DFT results

[r²SCAN+rVV10] RuBrF₄ (P1, No. 1): net magnetic moment μ = 0.0 μB/atom
[r²SCAN+rVV10] BiAcAs₂ (Pm, No. 6): electron effective mass m_n* (density of states) = 0.55 m_0, N_C (300 K) = 1e+19 per cm³, energy of the next conduction band above the lowest one = 0.75 eV, effective hole mass = 0.26 m_0, m*_DOS,h = 0.59 m_0, valence band effective density of states N_v at room temperature = 1.1e+19 per cm³
[r2SCAN] CuPd₃As (P2₁/m, No. 11): absolute value of the nuclear quadrupole coupling constant of arsenic = 57.0 MHz, highest nuclear quadrupole resonance frequency of arsenic = 29.9 MHz
[r2SCAN] PtRhNiV (I4̄m2, No. 119): interband imaginary permittivity ε″ at 0.5 eV = 100, interband imaginary permittivity ε″ at 0.75 eV = 61, interband imaginary permittivity ε″ at 1 eV = 50, interband imaginary permittivity ε″ at 1.25 eV = 48, interband imaginary permittivity ε″ at 1.5 eV = 45, interband imaginary permittivity ε″ at 2 eV = 54
[r²SCAN+U] SrCaMnRuO6 (P21): E_f = -2.4 eV per atom
[r²SCAN shifted to the HSE06 gap] CdHgNaF₆ (Pc, No. 7): computed absorption onset energy minus bandgap = 0.03 eV, optical absorption edge at 10 μm⁻¹ (direct transitions only) = 1.95 eV, linear absorption coefficient (direct transitions, 589 nm) = 18 per μm, limiting efficiency of a 0.5-micrometre-thick solar cell based on the direct absorption spectrum = 25.2 %
[r²SCAN+rVV10] Y₆CTe₅ (C2/m, No. 12): CIE L* = 54, CIE a* = 0.00, CIELAB b* = -11, C*_ab = 11
[r2SCAN] TaZr₄C₄ (I4/m, No. 87): V_zz(Zr) = 5.01 ×10²¹ V/m², EFG asymmetry (Zr) = 0.52, absolute value of the nuclear quadrupole coupling constant of zirconium = 21.3 MHz, highest nuclear quadrupole resonance frequency of zirconium = 6.10 MHz, V_zz(Ta) = 53.6 ×10²¹ V/m², EFG asymmetry (Ta) = 0.00
[r2SCAN] AlGa₄Au₃Ca₂ (P4̄m2, No. 115): average QTAIM atomic volume of Ca = 14.2 Å³, average QTAIM atomic volume of Au = 27.7 Å³, average QTAIM atomic volume of Ga = 18.7 Å³, average QTAIM atomic volume of Al = 12.3 Å³
[r2SCAN] Ag₃Ba (R3̄m, No. 166): average Bader charge of Ba = 1.28 e, average Bader charge of Ag = -0.43 e
[r2SCAN] IrTi (Amm2, No. 38), 193Ir nuclear gamma resonance (NGR) spectrum: mean IS (vs. metallic Ir) = 1.35 mm/s
[r²SCAN+rVV10] LiSiTe₂ (P1̄, No. 2): E_hull = 0.0 meV per atom, cohesive energy of the solid = 3.38 eV per atom, volumetric mass density = 4.39 g/cm3, SOC-corrected formation energy = -0.514 eV per atom
[r2SCAN] Sc₈CTe₃Se₃ (R3̄m, No. 166): V_zz(C) = 0.05 ×10²¹ V/m², EFG asymmetry (C) = 0.00, V_zz(Te) = 7.73 ×10²¹ V/m², EFG asymmetry (Te) = 0.06, V_zz(Se) = 3.64 ×10²¹ V/m², EFG asymmetry (Se) = 0.63
[r²SCAN+rVV10] Ba2RhPtN (P4/mmm): E_f = -0.7 eV per atom
[r²SCAN+U] Bi4Al7CrO18 (P2): B_0 = 119 GPa
[r2SCAN] Pd₂RhCa₃ (Cmmm, No. 65): average Bader charge of Ca = 1.31 e, average Bader charge of Rh = -1.42 e, average Bader charge of Pd = -1.25 e
[r²SCAN+rVV10] Ba4AlBi8 (Pmm2): mean atomic volume = 35 Å3/atom
[r²SCAN+rVV10] AlSBr (Pca2₁, No. 29): distance between the nearest aluminum and bromine atoms = 2.24 Å, distance between the nearest aluminum and sulfur atoms = 2.29 Å
[r2SCAN] CuMgS₂O₈ (P2₁/c, No. 14): hole effective mass m_h* at 9° from [100] = 2.5 m_0, m_h* (∥ b) = 3.2 m_0, hole effective mass at 9 degrees from the direction perpendicular to the ab plane = 6.8 m_0
[r2SCAN] PuPtRa₂O₆ (Fm3̄m, No. 225): absolute local spin moment on Pu including SOC = 3.28 Bohr magnetons
[r²SCAN+rVV10] NbSeCl₃ (P2/c, No. 13): average QTAIM atomic volume of Nb = 12.1 Å³, average QTAIM atomic volume of Se = 27.9 Å³, average QTAIM atomic volume of Cl = 27.6 Å³
[r²SCAN+rVV10] Pa₂IBr₈ (C2/m, No. 12): valence band edge splitting ΔE_v between spin channels = 1.80 eV, E_CBM(opposite spin) − E_CBM = 0.49 eV
[r2SCAN] W₈Zr₃Hf (R3m, No. 160): Drude plasma frequency = 4.51 eV, root-mean-square Fermi velocity = 6.11 ×10⁵ m/s, figure of merit ρ_0λ = 16.2 ×10⁻¹⁶ Ω m², minimum unscreened plasma frequency = 4.46 eV, largest principal plasma frequency = 4.53 eV, product of resistivity and electron mean free path along the most favourable axis = 16.0 ×10⁻¹⁶ Ω m²
[r²SCAN+U] Mn₂Ca₂O₅ (Ima2, No. 46): density of states at the Fermi energy = 0.23 per eV per atom
[r2SCAN] Ta2Ru3Si2 (R3m): computed smallest valence-to-conduction band separation at the same k-point = 1.14 eV, computed fundamental gap including spin–orbit effects = 0.44 eV
[r2SCAN] Hg₂NaK₃F₉ (P3̄m1, No. 164): Hg 5d PDOS at E_F (states/eV/Hg atom) = 0.42, F 2p PDOS at E_F (states/eV/F atom) = 0.17
[r2SCAN] SnAu₄CuMg₂ (R3̄m, No. 166): distance between the nearest copper and gold atoms = 2.69 Å, distance between the nearest magnesium and gold atoms = 2.69 Å, distance between the nearest gold and tin atoms = 2.90 Å
[r2SCAN] Yb₂C₃ (I4̄3d, No. 220): average Bader charge of Yb = 1.52 e, average Bader charge of C = -1.01 e
[r²SCAN+rVV10] C₁₈H₁₄Cl₄CuN₄O₁₀ (P1̄, No. 2): E_f = -0.4 eV per atom
[r2SCAN] MoK₂H₇ (C2/c, No. 15): average Bader charge of K = 0.81 e, average Bader charge of Mo = 1.42 e, average Bader charge of H = -0.43 e
[HSE06] Mg₂Gd₃Sb₃O₁₄ (R3̄m, No. 166): computed electronic band gap = 4.6 eV
[r2SCAN] Al₅AuRu₄ (P4/mmm, No. 123): modulus of rigidity = 103 GPa, elastic modulus (E) = 265 GPa, Poisson's ratio ν = 0.28, volumetric mass density = 8.90 g/cm3, hydrostatic bulk modulus = 201 GPa, elastic anisotropy (universal index) = 0.10